Computed values

LiVO3 (R3c) | PBEsol | shear modulus 45 GPa | Young's modulus 119 GPa
PbSn₂GeTe₄ (Cm, monoclinic) | r2SCAN+rVV10 | density 6.78 g/cm³ | energy above competing phases 18 meV/atom | cohesive energy 3.28 eV/atom